| Crystal | Space group | System | Theory | Adsorption energy of whole H2 in r2SCAN [eV] |
|---|---|---|---|---|
| monoclinic O11Ru4Sr4(010) surface | Pm, no. 6 | - | r2SCAN | -0.10 |
| AlTaMoO6 | P21/c | (010) surface | r2SCAN | -0.14 |